crystal, space group, case, functional, remark, highest-frequency Γ mode without LO–TO splitting [1/cm]
tetragonal Br2 Cd1 Cl2 Na2, I4/mmm, -, WC, without LO-TO splitting, 273
trigonal La1 Mn1 Nb1 O6, P312, -, r²SCAN, without LO-TO splitting, 736
orthorhombic Hg1 S2 Zn1, Pmn21, -1.5% equibiaxial strain in (001), PET-OMAD-S (machine-learned potential), without LO-TO splitting, 332
tetragonal Pd3 Pt2, I4/mmm, -, r²SCAN, without LO-TO splitting, 203
monoclinic Ba2 Ca1 Se4 Sr1, P2/m, -, PBEsol, without LO-TO splitting, 185
GaAl4AsSb4, R3m, +1.5% biaxial strain in the (0001) plane, r²SCAN, without LO-TO splitting, 357
rhombohedral Mo2 N3 Zr1, R32, -, PBEsol, without LO-TO splitting, 652
tetragonal Pd1 Sb3 Ti2, P-4m2, -, HSE06, without LO-TO splitting, 226
SnSTe, F-43m, -, PET-OMAD-S (machine-learned potential), without LO-TO splitting, 294
rhombohedral Pb3 S5 Zn2, R3m, -, rVV10, without LO-TO splitting, 339
blue gold (AuIn2), -, uniaxial strain ∥ [111]: +1.6%, r²SCAN, without LO-TO splitting, 118
orthorhombic Al1 Mn3 V2, Cmmm, -, r²SCAN, doubtful; without LO-TO splitting, 361